DFT-r2SCAN gives a molybdenum dopant on a hafnium site in C15 HfZn$_{2}$ (1 in 8) a near-Fermi-level density of states (DOS, window half-width ≈ 0.4 eV) of 0.808 states/eV per atom.
DFT-r2SCAN gives Li3N-type NNa$_{3}$ a near-Fermi-level density of states (DOS, window half-width ≈ 0.4 eV) of 0.105 states/eV per atom.
AM05 gives a cadmium dopant on a tin site (site 1 of 2) in AgCu$_{5}$Sn$_{2}$ (Pmm2, #25) (25% Cd) a near-Fermi-level density of states (DOS, window half-width ≈ 0.4 eV) of 0.288 states/eV per atom.
WC predicts that a vanadium dopant on a molybdenum site (site 1 of 2) in Mo$_{2}$N$_{5}$Nb$_{2}$Ti (P3m1, #156) (25% V) has a near-Fermi-level density of states (DOS, window half-width ≈ 0.4 eV) of 0.342 states/eV per atom.
PBE+D3(BJ) predicts that P$_{\mathrm{S}}$ (site 1 of 3) in WReS$_3$Se (P3m1, trigonal) (P doping level: 16.7%) has a near-Fermi-level density of states (DOS, window half-width ≈ 0.4 eV) of 0.248 states/eV per atom.
AM05 predicts that Cd substituting for Li in LiHg3 (P63/mmc) (under +1.2% of biaxial strain in the (0001) plane, 1 in 6) has a near-Fermi-level density of states (DOS, window half-width ≈ 0.4 eV) of 0.265 states/eV per atom.
MS2 predicts that a tungsten dopant on a titanium site in C$_{2}$TiZr (R$\bar{3}$m, #166) (14.3% W) has a near-Fermi-level density of states (DOS, window half-width ≈ 0.4 eV) of 0.189 states/eV per atom.
DFT-PBEsol predicts that Y2CeH9 (P-3m1, #164) (remark: doubtful) has a near-Fermi-level density of states (DOS, window half-width ≈ 0.4 eV) of 0.406 states/eV per atom and a spin polarization around the Fermi energy of 70.54 %.
DFT-PBEsol gives Sc substituting for Ba in Ba2FeNbO6 (P4/mmm) (1 in 6) (remark: not the ground state) a near-Fermi-level density of states (DOS, window half-width ≈ 0.4 eV) of 0.266 states/eV per atom, a spin polarization around the Fermi energy of -47.56 %, a net spin magnetic moment per cell of 11.53 Bohr magnetons and a maximum local spin moment of 3.256 Bohr magnetons.
rVV10 predicts that a neutral H interstitial in Co3In2S2 (R-3m) (28-atom cell) (remark: doubtful) has a near-Fermi-level density of states (DOS, window half-width ≈ 0.4 eV) of 0.603 states/eV per atom.
DFT-PBEsol predicts that CaNb$_{2}$O$_{8}$Sr$_{5}$ (I4/mmm, #139) has a near-Fermi-level density of states (DOS, window half-width ≈ 0.4 eV) of 0.458 states/eV per atom.
r2SCAN+D3(BJ)-ATM predicts that Li substituting for Au in Mo6IrAu (Pm-3) (1 in 4) (remark: doubtful: the average over energy may be far from the value at the Fermi level itself, and can even change the other way) has a near-Fermi-level density of states (DOS, window half-width ≈ 0.4 eV) of 0.956 states/eV per atom.